- BaFe<sub>2</sub>TiO<sub>6</sub> (C2/m): r²SCAN+U cell volume per atom 13.1 Å³/atom
- ZnIn<sub>2</sub>SnSb<sub>4</sub> (I-42m): r²SCAN+rVV10 cell volume per atom 32.8 Å³/atom
- Zr<sub>3</sub>Se<sub>5</sub> (P-1): r²SCAN+rVV10 cell volume per atom 24.0 Å³/atom
- LaNbGe<sub>3</sub> (P6<sub>3</sub>/mmc): r2SCAN cell volume per atom 20.8 Å³/atom